Formula	Space group	System	Method	Remark	Total mass-weighted distortion ΔQ (+1/0) [amu^½ Å]	Maximum atomic displacement between charge states +1 and 0 [Å]
monoclinic HfO2	P21/c	B interstitial defect, spin magnetic moments of 0 and 1 μB in charge states +1 and 0, respectively	HISS	one charge is never the lowest (negative U)	2.68	0.24